First-principles data

Task: estimate the SevenNet-l3i5 (machine-learned potential) result for Hf2NbGe2 (P4/mbm).
Answer: E$_{f}$ -0.69 eV per atom

Q: What does DFT-PBEsol give for TiNbAu$_{8}$ (P4/m)?
A: The computed band gap E$_{g}$ is 0.00 eV.

Task: estimate the MN15-L result for alpha-TiPd.
Answer: near-Fermi-level density of states (DOS, window half-width ≈ 0.2 eV) 1.080 states/eV per atom and mean magnitude of the group velocity on the Fermi surface 3.280 10⁵ m/s

Q: What does hybrid DFT (HSE06) give for PbSiGe$_{2}$ (Pmm2) (-0.75% equibiaxial strain in (001))?
A: The cell volume per atom is 25.8 A^3/atom.

Task: estimate the r2SCAN-L result for Nb4MnRu (Amm2) (remark: doubtful: it includes the strain energy of another functional's geometry).
Answer: energy relative to the Pmmn ordering 1.511 meV per atom

Task: estimate the hybrid DFT (HSE06) result for barium nickelate (P6_3mc, No. 186) (+2% biaxial strain in the (10-10) plane).
Answer: computed smallest direct gap 3.172 eV

Q: What does hybrid DFT (HSE06) give for Ta$_{3}$Al (P4/mmm)?
A: The near-Fermi-level density of states (DOS, window half-width ≈ 0.2 eV) is 0.464 states/eV per atom.

Q: What does hybrid DFT (HSE06) give for PbSe (P6$_{3}$mc)?
A: The computed band gap E$_{g}$ is 0.38 eV.
In experiments on PbSe (NaCl type, Fm-3m), the band gap is 0.26 eV (at L).

Task: estimate the DFT-PBEsol result for TiNbSi4 (F222) (-3.6% uniaxial strain along [010]).
Answer: cell volume per atom 13.7 A^3/atom

Q: What does HSE12 give for WCo4Rh4 (Cm) (-1% biaxial strain in the (100) plane)?
A: The magnetic moment is 1.05 μ_B/atom.

Q: What does DFT-PBEsol give for IrCu$_{3}$ (C2/m)?
A: The near-Fermi-level density of states (DOS, window half-width ≈ 0.2 eV) is 0.682 states/eV per atom and the mean magnitude of the group velocity on the Fermi surface is 3.754 10⁵ m/s.

Q: What does r2SCAN+SOC give for ScBiS$_{2}$ (C2/c) (remark: doubtful: it includes the strain energy of another functional's geometry)?
A: The E$_{f}$ is -1.44 eV per atom.

Q: What does BEEF-vdW give for BiVCl6 (R-3) (+2% uniaxial strain along [0001], other dimensions held)?
A: The highest spin magnetic moment among all atomic sites is 1.865 Bohr magnetons, the strain energy per atom is 1.322 meV per atom and the uniaxial stress σ (positive in tension) is 0.991 GPa.

Task: estimate the PET-OMAD-S (machine-learned potential) result for InAl$_{3}$BN$_{5}$ (R3m).
Answer: E$_{f}$ -0.86 eV per atom

Q: What does MACE-MPA-0 (machine-learned potential) give for CsO$_{2}$I (C2/c)?
A: The bulk modulus B is 16 GPa.

Q: What does PBEsol+SOC give for IrPtNiGa (P4/nmm)?
A: The near-Fermi-level density of states (DOS, window half-width ≈ 0.2 eV) is 1.046 states/eV per atom, the highest spin magnetic moment among all atomic sites is 0.424 Bohr magnetons and the maximum absolute local orbital moment is 0.044 Bohr magnetons.